HSE run on W5V3(110) in #123, 6.5 Å film finished: D(E) averaged from about 0.2 eV below to about 0.2 eV above EF = 0.768 states/eV per atom
GGA-PBEsol run on RhTa2Zr2 in #139 finished: D(E) averaged from about 0.2 eV below to about 0.2 eV above EF = 0.971 states/eV per atom
GGA-PBEsol run on Mg4IrPdIn2 in P-6m2, (11-20) surface, 9.2 Å film (remark: doubtful) finished: D(E) averaged from about 0.2 eV below to about 0.2 eV above EF = 0.510 states/eV per atom
HISS run on EuC2 in I4/mmm finished: D(E) averaged from about 0.2 eV below to about 0.2 eV above EF = 0.305 states/eV per atom, spin polarization near the Fermi level = 89.13 %, maximum spin magnetic moment on a single atom = 6.760 μ_B